DFT results

CaAg₂Au [P2₁/c]; r2SCAN; theoretical band gap E_g: 0.00 eV
Y2Au2Zn15 [R-3m]; r2SCAN; theoretical band gap E_g: 0.00 eV
SrZnF4 [P21/c]; HSE06; theoretical band gap E_g: 7.15 eV
Eu(OH)Br [C2/m]; HSE06; theoretical band gap E_g: 2.37 eV